| formula | space group | system | theory | remark | result |
|---|---|---|---|---|---|
| five-coordinate site of GaF3(01-12) | - | reaction Ga* + NMe3(g) → Ga(NMe3)* at a top Ga atom (originally bonded to 5 F), surface unit cell of 2.01 nm² | rev-vdW-DF2//r2SCAN+rVV10 | not checked against measurements | reaction energy of the ligand's uptake -1.79 eV |
| bixbyite diindium trioxide | - | N–vacancy defect pair (N_O–Vac_In), charge 0, spin 1, on the In site with 6 O at a mean 2.19 Å, about C1 symmetry, nucleus: In with 6 O at 2.12 to 2.22 Å, 4.91 Å from the atom with the most spin | r2SCAN on HSE06 geometries | the isotropic part lacks core polarization | isotropic ¹¹⁵In hyperfine coupling a 7.92 MHz; axial ¹¹⁵In hyperfine coupling b (A∥ = a + 2b) 0.60 MHz |
| a-InGaZnO (In:Ga:Zn = 1:3:2) | - | Ga atom (bonded to 5 O; 3.81 Å from the defect) at interstitial H (charge -1; as a hydroxyl; nearest metals Zn at 2.4 Å, Ga at 2.4 Å, In at 2.7 Å, Zn at 2.8 Å and Zn at 2.8 Å) | r2SCAN | not checked against measurements; a learned potential made the glass; metals trap two of the electrons, and in HSE06 such forms are almost never as stable as charge +1; without the cell's charged background, about 0.2 eV higher per unit of positive charge; with the core hole its sign may differ | initial-state Ga 1s binding-energy shift (relative to its element's mean in the defect-free film) 0.09 eV; initial-state Ga 1s binding-energy shift (relative to the same atom without the defect) 0.08 eV |
| rutile tin(IV) oxide | - | Ag dopant on a Sn site (Ag_Sn), spin state with total moment 1 μB for defect charge 0 and 2 μB for defect charge -1 | DD-r2SCAN | - | mass-weighted displacement ΔQ between the charge states (0/-1) 1.53 amu^½ Å; largest displacement of an atom between the charge states (0/-1) 0.12 Å |
| amorphous In-Ga-Zn oxide (In:Ga:Zn = 2:1:2) | - | 15 O atoms (those within 4 Å of the defect) at an O vacancy with one H 2.2 Å away (charge -1; as H on metal; the missing O was bonded to 2 In and 1 Zn; the metals nearest to the vacant site are Zn at 1.7 Å, In at 2.0 Å, In at 2.4 Å, Zn at 2.9 Å and Ga at 3.5 Å) | r2SCAN | not checked against measurements; a learned potential made the glass; metals trap two of the electrons, and in HSE06 such forms are almost never as stable as charge +1; without the cell's charged background, about 0.2 eV higher per unit of positive charge | mean initial-state O 1s binding-energy shift (relative to the same atoms without the defect) 0.18 eV |
| alpha-aluminum(III) oxide | R-3c, No. 167 | Y–Zn defect pair (Y_Al–Zn_Al), charge 0, spin 1/2, about C1 symmetry, nucleus: Y with 8 O at 2.07 to 3.04 Å, part of the defect, 4.19 Å from the atom with the most spin | r2SCAN on HSE06 geometries | the isotropic part lacks core polarization | isotropic ⁸⁹Y hyperfine coupling a -7.45 MHz; axial ⁸⁹Y hyperfine coupling b (A∥ = a + 2b) -3.05 MHz |
| pristine Al(110) after an uptake of 13.3 O atoms nm⁻² | - | recoil ejection of O from the surface, primary knock-on atom O in the topmost position, 2 O–Al bonds to the slab, directed along the normal toward vacuum, 0.90 nm² cell, 0 K | r2SCAN+rVV10 on r2SCAN geometries | the same calculation in r2SCAN missed its lab check on differences between elements' cohesive energies | frozen-atom removal energy (to take neutral O far away with every atom frozen) 9.03 eV |
| dissociation of adsorbed CH3CH2CH2 into adsorbed CH3CH2CH and H on Mo/Si-terminated tetragonal MoSi2(110) | - | - | harmonic transition-state theory on r2SCAN+rVV10//rev-vdW-DF2 | the same calculation in rev-vdW-DF2 missed its lab check on barriers | log10 of the forward rate constant in s⁻¹ (200 °C) 7.6; log10 of the forward rate constant in s⁻¹ (300 °C) 8.6; log10 of the forward rate constant in s⁻¹ (400 °C) 9.3; log10 of the backward rate constant in s⁻¹ (300 °C, per site at unit coverages) 5.9 |
| homogeneous gas-phase protolytic reaction between Mo(CH2CHCH2)4 and HCl producing Mo(CH2CHCH2)3Cl and CH3CHCH2 | - | - | PW6B95-D3(BJ)//ωB97X-D3(BJ) | the same calculation in ωB97M-V missed its lab check on activation energies | transition-state enthalpy at 298 K (relative to the separated reactants, singlet path, step 1 of 2) 77.1 kJ/mol |
| amorphous phase of ZnSnO3 | - | reaction Zn-O + NH3 → Zn-NH2 + H-O of one molecule with one Zn-O bond, a single bond of length 2.01 Å selected for low TS energy, target Zn bound to 4 O, departing O bound to 2 Sn plus 1 Zn at 98° and 132° from the bond | rev-vdW-DF2 on r2SCAN+rVV10 geometries | not checked against measurements; a learned potential made the glass; other bonds change too; the search is unsure in glasses with a metal; the energy may include a settling of the glass | energy of the molecule beside the bond before it reacts (relative to the free gas and the empty glass) 0.56 eV |
| Ru(0001) with a (2×2) O adlayer at quarter-monolayer coverage in hcp hollows | - | band of the antisymmetric Ti-N stretch of N bonded to two C and Ti (mixed with the rock of CH3 bonded to N; one mode per cell) at the reacting site after the step Ti(NMe2)4 → Ti(NMe2)3* + NMe2*, 1.0 nm² supercell | PBEsol | not checked against measurements; the product may have lower forms | infrared intensity (per cell, field normal to the surface) 6.6 km/mol |
| cubic scandium sesquioxide | - | Mg–H defect pair (Mg_Sc–H_i), charge 0, C1 symmetry, local vibrational mode: the 3rd highest of 3, a bend or wag of H across its bond to O | HSE06 at r2SCAN's lattice | - | harmonic wavenumber 986 cm-1 |
| surface reaction HCHO_ads → HCO_ads + H_ads on Mo(110) with 6.2 × 10¹⁴ cm⁻² of preadsorbed I | - | 1.12 nm² surface supercell | optB88-vdW//rev-vdW-DF2 | the same calculation in rev-vdW-DF2 missed its lab check on clean surfaces' barriers; any barrier to entering the layer is left out | energy of the transition state relative to the gas-phase reactant -0.95 eV |
| chlorinated monoclinic HfO2(-111) (2.3 terminal Cl nm⁻², 6.9 bridging Cl nm⁻²) | - | one impact of a neutral 25 eV Ar atom, impinging along the normal, 0.1 Å off the middle of the widest gap between top atoms, lateral distances 0.14 Å to O sitting 0.6 Å below the top and 1.89 Å to Hf sitting 0.1 Å below the top, 0 K slab, depths referenced to the host's top atom (positive below, negative above) | r2SCAN molecular dynamics | the total energy wasn't well conserved; one trajectory, not a mean | kinetic energy of the projectile (at 39.9 fs) 9.56 eV; kinetic energy of the projectile (at 41.8 fs) 7.17 eV; kinetic energy of the projectile (at 86.1 fs) 0.71 eV; kinetic energy of the projectile (at 158.7 fs) 1.86 eV; kinetic energy of the projectile (at 221.7 fs) 2.24 eV; kinetic energy of the projectile (at 263.7 fs) 2.26 eV |
| rutile GeO2 | P42/mnm | Ru on Ge's site, charge 0, spin 1, about D2h symmetry, nucleus: O with 3 Ge at 1.87 to 1.92 Å, 3.46 Å from the atom with the most spin, mean of 4 alike | r2SCAN on HSE06 geometries | - | quadrupole coupling eQVzz/h of ¹⁷O 7.82 MHz; net spin on the atom (in its Voronoi cell) 0.002 electrons |
| amorphous Ga-Zn-O with Ga:Zn = 2:1 | - | O atom (bonded to 2 Ga and 2 Zn; 3.40 Å from the defect) at an O vacancy with one H 2.3 Å away (charge -1; as H on metal; the missing O was bonded to 2 Ga and 1 Zn; the metals nearest to the vacant site are Zn at 1.2 Å, Ga at 1.7 Å, Ga at 2.5 Å, Ga at 3.0 Å and Ga at 3.1 Å) | HSE06 on r2SCAN geometries | such values missed their lab check; a learned potential made the glass; metals trap two of the electrons | quadrupole coupling C_Q of ¹⁷O -3.04 MHz |
| m-HfO2(001) between two Ti3AlC(001) contacts | - | Al atom (bonded to 7 Ti at 2.72 to 2.90 Å, 1 Al at 2.74 Å and 1 Hf at 3.35 Å; bonded to the added Al; in the electrode's outer plane) at Al on Ti's site (in the electrode's outer plane) in a stack | r2SCAN | one small model of the interface; the stack's own moments are left out | Bader charge of Al (ground state) -1.16 e |
| amorphous In-Zn-O with In:Zn = 1:2 | - | O atom (neighbours Zn at 1.95 Å (which has 4 O), Zn at 1.99 Å (4 O), Zn at 2.06 Å (4 O), In at 2.22 Å (4 O); 2.88 Å from the defect) at an O vacancy with one H 3.9 Å away (charge 0; as H on metal; the missing O was bonded to 1 In and 3 Zn; the metals nearest to the vacant site are In at 1.9 Å, Zn at 1.9 Å, In at 2.4 Å, In at 2.6 Å and Zn at 3.2 Å) | HSE06 on r2SCAN geometries | not checked against measurements; a learned potential made the glass; it may ionize in a larger cell; this form is never the stable one in HSE06 | isotropic ¹⁷O hyperfine coupling -50.8 MHz; principal ¹⁷O hyperfine value (smallest in size) -41.3 MHz; principal ¹⁷O hyperfine value (middle in size) -41.3 MHz; principal ¹⁷O hyperfine value (largest in size) -69.8 MHz |
| gaseous RuCl2(CO)3 | - | name: tricarbonyldichlororuthenium | binary-encounter-Bethe (BEB) theory on Hartree-Fock orbitals with an ωB97M-V threshold | not checked against measurements | total electron-impact ionization cross section at 10 eV 0.0284 Å² |
| a C dangling bond (backed by three Si) near the interface of SiO2 on 4H-SiC(1-100) | - | 1.2 Å into the 4H-SiC from interface 2, total charge 0, reaction: C• + H2 → C-H + H | LC-ωPBE + transition-state theory with a kT/h prefactor | one path at one site in one model; the same calculation in HSE06 missed its lab check | log10 of the zero-point-corrected forward rate per second (at 125 °C) 2.6; log10 of the zero-point-corrected forward rate per second (at 400 °C) 7.1; log10 of the zero-point-corrected reverse rate per second (at 125 °C) 3.0; log10 of the zero-point-corrected reverse rate per second (at 400 °C) 7.3 |
| gas-phase dissociative ionization e⁻ + GaMe3(py) → GaMe3⁺ + pyridine + 2 e⁻ | - | py: pyridine | ωB97M-V//ωB97X-D3(BJ) | not checked against measurements | thermochemical threshold energy at 0 K 9.34 eV |
| freestanding Hf0.5Zr0.5O2 membrane with (010) faces and 6 cation layers, derived from the polar oIII polymorph (Pca2_1) | - | polar axis along c, alternating Hf and Zr planes, 2 HCl adsorbed per 27 Å² surface cell on each side | HSE06 on r2SCAN+rVV10 geometries | not checked against measurements; the bare film is only metastable | energy change from the bare film (per HCl taken up, negative if favorable) -1.655 eV |
| cubic yttrium sesquioxide | Ia-3, No. 206 | Ge–O defect pair (Ge_Y–O_i), charge 0, spin 1/2, on the Y site with 6 O at a mean 2.28 Å, about C1 symmetry, nucleus: Y with 7 O at 2.18 to 2.61 Å, 2.18 Å from the atom with the most spin | DD-PBE0 on HSE06 geometries | this charge is never the stable one | net spin on the atom (in its Voronoi cell) -0.008 electrons |
| wurtzite gallium mononitride | P63mc, No. 186 | Ge–vacancy defect pair (Ge_Ga–Vac_N), charge +1, spin 1/2, about C3v symmetry, nucleus: N with 1 Ge at 1.92 Å and 3 Ga at 1.97 Å, 1.92 Å from the atom with the most spin, mean of 3 alike | r2SCAN on HSE06 geometries | in a test radical the isotropic part was over 25% off the all-electron value | isotropic ¹⁴N hyperfine coupling a 25.7 MHz; axial ¹⁴N hyperfine coupling b (A∥ = a + 2b) 3.42 MHz |